First-principles data

## gaseous Zr(MeCp)Me(OMe), name: methoxo(methyl)(methylcyclopentadienyl)zirconium
binary-encounter-Bethe (BEB) theory on G0W0 levels//ωB97X-D3(BJ) results
remark: not checked against measurements
Maxwellian electron-impact ionization rate coefficient at T_e = 2 eV: 2.1e-15 m³/s
Maxwellian electron-impact ionization rate coefficient at T_e = 3 eV: 1.1e-14 m³/s
Maxwellian electron-impact ionization rate coefficient at T_e = 5 eV: 5.2e-14 m³/s
Maxwellian electron-impact ionization rate coefficient at T_e = 10 eV: 2.3e-13 m³/s

## HfO2/SiO2 on a (001)-oriented silicon substrate, O atom (bonded to 4 Hf at 2.06 to 2.56 Å; 1.1 Å from the defect's centre; 1.9 Å into the amorphous HfO2 from the SiO2/HfO2 interface nearest the channel's upper face) at an O vacancy (charge +2; 1.6 Å into the amorphous HfO2 from the SiO2/HfO2 interface nearest the channel's upper face) in a stack
HSE06 ΔSCF results
remark: atoms' shifts narrowly missed their lab check; one small model of the interface; includes a wider rearrangement of the stack; atoms move off their sites; the defect has rebonded away from its first site; a final state kept from drawing electrons into an empty level; includes this model's interface dipole
O 1s XPS chemical shift from the mean line inside the amorphous SiO2 on the top face of the channel in the defect-free stack: -0.94 eV

## zinc blende Al0.75Sc0.25N co-doped with 2.08% Zn and 2.08% Hf on the cation sites, zero pressure, one Al34Sc12HfZnN48 SQS
r2SCAN results
remark: not checked against measurements
energy above the wurtzite phase: 105.1 meV per formula unit

## diamond cubic Si (Fd-3m), In on Si's site next to interstitial Fe, net spin 4 μB at charge +1 and 3 μB at charge 0
HISS results
remark: such values missed their lab check
PL band width W(0 K) for electron capture by the +1 state: 0.10 eV
free-to-bound emission linewidth at 0 K (hole capture in charge state 0): 0.10 eV

## monoclinic hafnia (P2_1/c, monoclinic), (V_Hf–W_Hf) defect complex, μ_tot(q = +2) = 2 μB, μ_tot(q = +1) = 1 μB
HISS results
remark: the same atoms are lower as another defect; the pair isn't bound at some charges; the host also self-traps holes; such barriers missed their lab check, and real ones can be far lower
ΔE_b for hole capture, q = +1 (classical, from potential energy curves along the configuration coordinate): 0.00 eV
Marcus-theory energy barrier to hole capture, initial charge +1: 0.00 eV

## reaction Ni(EtCp)2* → Ni(EtCp)* + (EtCp)* on Al/Ni-terminated NiAl(110) precovered with 2.4 (EtCp) per nm², surface cell area 1.64 nm²
rev-vdW-DF2 results
remark: the layer rearranges into a higher form than its reference, and a lower one may exist; the search may have missed a lower arrangement of the layer; DFT didn't follow the whole path; the saddle is mainly another motion than the bond's breaking
r(Ni···C) of the scissile bond in the transition structure: 2.19 angstrom
TS imaginary mode frequency with a frozen slab (absolute value): 65 1/cm
net QTAIM charge on the adsorbate in the transition state: -0.97 e
ZPE difference between transition state and initial state: -0.11 eV

## ordered AlSb0.75As0.25 (P-43m, cubic), La_Al defect, ordered phase of the alloy
r²SCAN+rVV10 results
d_min(La–As), q = +1: 2.83 angstrom
Δr(La) from the lattice site, q = +1: 1.08 angstrom
d_min(La–As), q = 0: 2.84 angstrom
Δr(La) from the lattice site, q = 0: 1.16 angstrom

## amorphous mixed oxide of indium, gallium and zinc in the atomic proportions 3:1:1, metal with a share of the trapped electrons at an O vacancy holding one H (charge -1; with two electrons trapped on metals)
HSE06 ΔSCF on r²SCAN geometries results
remark: not checked against measurements; a learned potential made the glass; without the cell's charged background, about 0.2 eV higher per unit of positive charge; most sites may ionize in a larger cell; some sites include a lasting rearrangement of the glass; most sites are probably less stable than at charge +1
avg. ΔBE(Zn 2p) (5 Zn sites, vs. mean Zn BE of the defect-free film): -0.02 eV
Zn 2p BE shift vs. the defect-free film's Zn mean (lowest of 5 Zn sites): -0.19 eV
highest zinc 2p binding-energy shift among the 5 sites occupied by zinc, with that element's mean in the defect-free film taken as zero: 0.22 eV

## ordered AlSb0.125As0.875 (F-43m, cubic), H_As defect, ordered alloy, 24g site, CN = 4 (Al), mean bond 2.47 Å
HSE06 results
highest stable charge state: 2 e

## α-cristobalite SiO2(101) with 4.9 single silanols per nm², reaction O-BH2* + H2O → O-BH(OH)* + H2 (co-reactant's ligand exchange; following O-H* + BH3 → O-BH2* + H2; the grafted B is bonded to one O of the surface), 1.63 nm² cell
transition-state theory on HSE06-D3(BJ)//r²SCAN+rVV10 with a ωB97M-V cluster correction results
remark: r2SCAN+rVV10 missed its lab check on barriers
log10(k_f/s⁻¹) at 300 °C starting from the adsorbed pre-reaction complex: 4.4
log10(k_f/s⁻¹) at 400 °C starting from the adsorbed pre-reaction complex: 5.6

## alpha-aluminum oxide (R-3c, rhombohedral), (Ge_Al–C_Al) defect complex, charge -1, spin 1/2, about C3 symmetry, nucleus: Al with 6 O at 1.84 to 2.00 Å, 4.4 Å from the atom with the most spin, mean of 3 alike
DD-PBE0 on HSE06 geometries results
remark: this charge is never the stable one; the isotropic part lacks core polarization
isotropic ²⁷Al HFCC: 6.37 MHz
²⁷Al anisotropic hyperfine constant b (A∥ = a + 2b): 0.57 MHz

## beryllium and hafnium co-doped GaN, rocksalt phase, at 25% and 25% of the cation sites, respectively, zero pressure, one Ga24Be12Hf12N48 SQS
r²SCAN+rVV10 results
effective coordination number of N: 3.7
mean bond length at N sites: 1.953 angstrom

## disilicon dinitride oxide (Si2N2O) (Cmc2_1, orthorhombic), (N_O–B_Si) defect complex, charge -1, spin 1/2, about C1 symmetry, nucleus: B with 4 N at 1.51 to 1.60 Å, part of the defect, 1.51 Å from the atom with the most spin
HSE06 results
e²qQ/h for ¹¹B: -0.57 MHz
nuclear quadrupole coupling asymmetry η: 0.05
atomic spin population (Voronoi partitioning): -0.010 electrons
s-orbital spin population in the atom's PAW sphere: -0.005 electrons
local p-channel spin population (PAW-sphere projection): -0.016 electrons

## w-aluminum nitride, (Ti_Al–O_N) defect complex, charge +1, spin 1/2, about Cs symmetry, nucleus: Al with 4 N at 1.87 to 1.91 Å, 2.98 Å from the atom with the most spin, mean of 2 alike
HSE06 results
remark: the isotropic part lacks core polarization
principal ²⁷Al hyperfine coupling of smallest magnitude: 1.98 MHz
principal ²⁷Al hyperfine coupling of second-largest magnitude: 2.18 MHz
principal ²⁷Al hyperfine coupling of largest magnitude: 4.17 MHz

## interstitial metal impurity, Sn, in hydrogenated amorphous Si with 10 at.% H, total charge 0, sample mean over the set of cells
r2SCAN results
remark: a learned potential made the glass; a saddle is unconfirmed
total spin moment at the transition state (TS) of the hop: 0.0 Bohr magnetons
nearest-neighbor distance of Sn at the transition state of migration: 2.53 angstrom
saddle-point strain energy of the amorphous network during migration: 2.49 eV

## perovskite-phase SrHfO3 with Sn occupying 4 of the Hf sites in 8 formula units, one stress-free SQS supercell, P-1 symmetry, a_pc ≤ b_pc ≤ c_pc
PBEsol on r²SCAN+rVV10 geometries results
remark: not checked against measurements
mean Born effective charge Z*_aa of Sn: 4.40 e
average Z*_bb(Sn): 4.38 e
mean Born effective charge Z*_cc of Sn: 4.40 e
mean Born effective charge Z*_aa of O: -2.49 e
average Z*_bb(O): -2.51 e
mean Born effective charge Z*_cc of O: -2.50 e